* amorphous In-Zn-O with In:Zn = 2:1, In atom (bonded to 5 O; to 6 O without the defect; 3.78 Å from the defect) at an O vacancy (charge +2; the missing O was bonded to 3 In; nearest metals In at 2.0 Å, In at 2.0 Å, In at 2.2 Å, In at 3.4 Å and In at 3.4 Å): r2SCAN (remark: such values missed their lab check, which had only other elements; a learned potential made the glass) ¹¹⁵In nuclear quadrupole coupling constant (C_Q) 279 MHz, asymmetry parameter η of the electric field gradient tensor 0.65